{"formula": "Ge(100)-2×1 with the dangling bond of every dimer atom saturated by one Br", "case": "etch step H(g) → H (on the site's neighbour Ge), with the surface's Ge-Ge parted (the first reaction of H• near the Ge-Ge back bond of (*Ge)2(*GeBr)GeBr), 1.28 nm² supercell", "xc": "RPBE//r2SCAN+rVV10", "remark": "not checked against measurements", "adsorption energy of the pre-reaction complex (negative if exothermic) [eV]": 0.08, "ΔE (separated reactants → product) [eV]": -0.92}
{"formula": "α-cristobalite SiO2(101) with 4.9 NH2 per nm²", "case": "etch step (*O)Si(OH)3 + H2O(g) → *OH + Si(OH)4(g) (H2O breaking the last Si-O back bond; once the site has reacted with 2 H2O), 1.63 nm² cell", "xc": "HSE06-D3(BJ)//r2SCAN+rVV10 with a CCSD(T) cluster correction", "remark": "not checked against measurements; the surface is metastable, as it has a lower form", "adsorption energy of the pre-reaction complex (negative if exothermic) [eV]": -0.62, "energy of the separated products relative to the separated reactants [eV]": 0.73, "reaction energy before product desorption (relative to isolated reactants) [eV]": -0.57, "energy required to desorb the volatile reaction product [eV]": 1.29}
{"formula": "amorphous Si3N4 with 4.3 NH2 and 4.3 NH per nm²", "case": "etch step (*N)3SiF + HF(g) → (*N)2SiF2 + *NH (HF breaking the Si-N back bond, with a neighbouring group of the surface as the proton's relay), at the Si that starts bonded to F at 1.60, N at 1.73, N at 1.76 and N at 1.78 Å, whose 1.78 Å bond breaks, 1.16 nm² cell", "xc": "r2SCAN+rVV10", "remark": "not checked against measurements; one patch of a glass that a learned potential made; one site of one small amorphous model; the surface is metastable, as it has a lower form", "adsorption energy of the pre-reaction complex (negative if exothermic) [eV]": -0.86}
{"formula": "amorphous InGaZnO4 with 6.9 OH per nm²", "case": "reaction O-H* + AlEt3 → O-AlEt2* + C2H6 (first ligand exchange), 1.16 nm² cell", "xc": "r2SCAN+rVV10", "remark": "not checked against measurements; one patch of a glass that a learned potential made", "energy of adsorption of the unreacted species (exothermic taken as negative) [eV]": -2.12, "energy of the separated products relative to the separated reactants [eV]": -3.28, "reaction energy ΔE_r before product desorption, referenced to the separated reactants [eV]": -3.69, "energy cost of releasing the product molecule from the surface into the gas phase [eV]": 0.42}
{"formula": "Si(100) 2×1 with both atoms of every dimer bearing one Cl", "case": "etch step (*Si)2(*SiCl)SiCl + H(g) → (*Si)(*SiCl)SiHCl + *Si• (H• breaking the Si-Si back bond), surface unit cell of 1.18 nm²", "xc": "HSE06-D3(BJ)//r2SCAN+rVV10 with a ωB97M-V cluster correction", "remark": "not checked against measurements", "adsorption energy of the unreacted molecule (negative = exothermic) [eV]": 0.00, "ΔE_rxn (separated reactants → product) [eV]": -0.87}
{"formula": "hydroxylated HfO2(-111) of the monoclinic phase, with 2.3 terminal and 2.3 bridging OH groups per nm²", "case": "reaction O-Mg(C5H5)* + H2O → O-Mg(OH)* + CpH (co-reactant's ligand exchange; following O-H* + MgCp2 → O-Mg(C5H5)* + CpH; the grafted Mg is bonded to two O and one OH of the surface), 1.31 nm² surface cell", "xc": "r2SCAN+rVV10", "remark": "not checked against measurements", "energy of adsorption of the unreacted species (exothermic taken as negative) [eV]": -1.45, "energy of the separated products relative to the separated reactants [eV]": -0.14, "energy of the separated products relative to the separated reactants for the best site identified [eV]": -0.35, "reaction energy ΔE_r before product desorption, referenced to the separated reactants [eV]": -1.19, "energy cost of releasing the product molecule from the surface into the gas phase [eV]": 1.06}
{"formula": "Si0.5Ge0.5(100)-(2×1), with one Cl on each dimer atom", "case": "etch step (*Ge)GeCl3 + H(g) → *Ge• + GeHCl3(g) (H• breaking the last Ge-Ge back bond; once the site has reacted with 2 Cl2), at a site with one Ge that starts bonded to Cl at 2.17, Cl at 2.17, Cl at 2.19 and Ge at 2.57 Å, whose 2.57 Å bond breaks, 1.22 nm² cell", "xc": "rev-vdW-DF2//r2SCAN+rVV10", "remark": "not checked against measurements; includes the strain of a crowded layer; one random arrangement of the alloy", "adsorption energy of the pre-reaction complex (negative if exothermic) [eV]": -0.06}
{"formula": "amorphous-phase Al2O3 with a clean, unfunctionalized surface", "case": "etch step NF3(g) → 2 F (each on 1 Al) + NF (on 2 Al and 2 O), with the surface's Al-O formed, and Al-O parted (NF3 breaking its N-F bond), 1.11 nm² supercell", "xc": "HSE06-D3(BJ)//r2SCAN+rVV10", "remark": "not checked against measurements; one patch of a glass that a learned potential made", "adsorption energy of the pre-reaction complex (negative if exothermic) [eV]": -0.42, "ΔE (separated reactants → product) [eV]": -4.03}
{"formula": "fluorinated ZnO(10-10) in the wurtzite structure, 11.9×10¹⁴ F/cm²", "case": "ligand transfer F* + HfCl4 → Cl* + HfFCl3, which hands Cl to a top Zn atom (originally bonded to 4 F and 1 O), surface unit cell of 1.34 nm²", "xc": "HSE06-D3(BJ)//r2SCAN+rVV10", "remark": "not checked against measurements; the surface is metastable, as it has a lower form", "adsorption energy of the unreacted molecule (negative = exothermic) [eV]": -2.04, "net reaction energy including product desorption, relative to the separated reactants [eV]": -0.77, "ΔE from separated reactants to adsorbed products, prior to desorption [eV]": -2.12, "reaction energy of the product desorption step [eV]": 1.36}
{"formula": "InN (11-20) surface, otherwise clean", "case": "reaction H2(g) + C2H5* → H* + C2H6(g) (exchange with a surface group; the molecule's H atom bonds to the surface group's C atom, and the rest of the molecule stays on the surface) at a surface In atom, H on an adjacent N, 1.40 nm² surface cell", "xc": "r2SCAN+rVV10", "remark": "not checked against measurements", "precursor-state adsorption energy before reaction (negative = bound) [eV]": -0.14, "overall reaction energy, from separated reactants to separated products [eV]": -0.19, "energy of the adsorbed products relative to the separated reactants, before desorption [eV]": -0.60, "E_des (product) [eV]": 0.41}